{"compound": "ordered Sn₀.₂₅Ge₀.₂₅Si₀.₅O₂", "space_group": "P1", "method": "PBE+D3(BJ)", "formation energy referenced to the C2 phases of GeSiO₄ and SnSiO₄ [meV per atom]": -5.015}